Computed values

Within HSE06, neutral F at an interstitial site in CoOsBaO6 (#149) (27-atom simulation cell) is found to have a theoretical largest energy gap near the Fermi level of 0.783 eV, a theoretical E_LUMO − E_HOMO of 0.295 eV, a total spin magnetic moment of the cell of 2 μB and a max. atomic spin moment m_s of 0.527 μB.